DFT results

Calculations on SiHOH* → SiOH* + H* on Mo(111) with rev-vdW-DF2 (remark: this method missed its lab check) yield an activation barrier relative to the adsorbed reactant of 0.12 eV.
With binary-encounter-Bethe (BEB) theory on Hartree-Fock orbitals with an ωB97M-V threshold, we obtain for gaseous V(NEtMe) (name: (ethylmethylamido)vanadium) (remark: not checked against measurements; Hartree-Fock's electronic state may differ from DFT's) an electron-impact ionisation rate coefficient for Maxwellian electrons at kT = 2 eV of 1.8e-15 m³/s, an electron-impact ionisation rate coefficient for Maxwellian electrons at kT = 3 eV of 7.7e-15 m³/s, an electron-impact ionisation rate coefficient for Maxwellian electrons at kT = 5 eV of 3.1e-14 m³/s and an electron-impact ionisation rate coefficient for Maxwellian electrons at kT = 10 eV of 1.2e-13 m³/s.
Calculations on Ca-Hf co-doped wurtzite AlN with 8.33% Ca and 8.33% Hf on the cation sites ((0001) film at -1% biaxial strain, one quasi-random Al40Ca4Hf4N48 cell, single domain) with DFT (LDA) (remark: the same calculation in r2SCAN+rVV10 missed its lab check) yield an effective piezoelectric coefficient d$_{33}$,f of a clamped film along the film normal of 5.47 pm/V.
Calculations on N on O's site in amorphous In-Ga oxide (In:Ga = 1:5) (charge 0, with N bonded to Ga at 1.84 Å, Ga at 1.89 Å, Ga at 1.96 Å) with DFT (r2SCAN) (remark: a learned potential made the glass) yield a net atomic charge of that N from Bader analysis of -1.17 e.
With RPBE//rev-vdW-DF2, we obtain for the reaction cyclo[CH(O)CH2CHCHCHCH]* → cyclo[CCHCH2CH(O)CHCH]* + H* on Ru(10-15) an activation barrier relative to the adsorbed reactant of 0.73 eV.
With DD-PBE0 on HSE06 geometries, we obtain for N on O's site in alpha-Al2O3 [R-3c] (charge +2, spin 1/2, about C1 symmetry, nucleus: Al with 5 O at 1.85 to 1.99 Å and 1 N at 1.96 Å, 1.96 Å from the atom with the most spin) a ²⁷Al C$_{Q}$ of 4.34 MHz and a site spin magnetisation (Voronoi-cell integration) of -0.004 electrons.
With r²SCAN+rVV10 on rev-vdW-DF2 geometries, we obtain for an ordered monolayer of the silanetriol C11H26O3Si (O-H* + R-Si(OH)3 → O-Si(OH)2R* + H2O, R = undecyl) on α-cristobalite SiO$_{2}$(101) with 4.9 Q³ silanols per nm² (4.9 molecules per nm², 2 per cell) (remark: not checked against measurements; the silanes aren't cross-linked) a SAM formation energy per molecule vs the unfunctionalized surface and gas-phase precursor (negative if exothermic) of -1.52 eV.
With hybrid DFT (HSE06), we obtain for polar orthorhombic (Pca21) Hf0.25Zr0.75O2 (stress-free, one quasi-random Zr24Hf8O64 cell) an orientationally averaged static dielectric constant, clamped cell of 23.7, a long-axis (a) static dielectric constant, strain-clamped of 20.3, an ε$_{22}$(0), electronic plus ionic, at fixed strain of 25.7 and a clamped static relative permittivity along the polar axis c of 25.1.
With ωB97M-V/C-PCM//B3LYP-D4, we obtain for the aqueous cleavage of the Si-O bond of Si(OSiH3)3-OSiH3 (a cluster model of SiO2) by water (helped by H3PO4) (3 further explicit waters, etchant at 1 mol/L, direct path with no adduct) (remark: this method missed its lab check) a ΔG(separated reactants → reactant complex) at 25 °C of 37.6 kJ/mol, a ΔG‡ relative to separated reactants (Si-O forming, Si-O breaking, 4 H transfers, 25 °C) of 106.5 kJ/mol and a free energy of the product complex with respect to the isolated reactants at 25 °C of 37.9 kJ/mol.
With RPBE//rev-vdW-DF2, we obtain for BN adsorbed on the (100) facet of RuAl with Al as the terminating layer (remark: the same calculation in rev-vdW-DF2 missed its lab check) a ΔE$_{form}$ with BH$_{3}$, NH$_{3}$ and H$_{2}$ gases as the energy reference of 0.02 eV.
Calculations on diffusion of the interstitial H along the Σ19 (331)[1-10] symmetric tilt grain boundary in diamond-cubic Si (charge 0) with DFT-PBEsol (remark: not checked against measurements) yield a defect formation energy difference ΔE$_{f}$ (segregated minus in bulk Si, negative if bound) of -0.32 eV.
With PBE0-D3(BJ)//ωB97X-D3(BJ), we obtain for the product complex of the gas-phase ligand exchange Cu(iPr-amd) + Zn(C2H5)2 → Cu(C2H5) + Zn(iPr-amd)(C2H5) (singlet; iPr-amd: N,N'-diisopropylacetamidinate) (remark: not checked against measurements) an enthalpy minus the summed enthalpies of the isolated reactants, all at 298 K of -188.4 kJ/mol.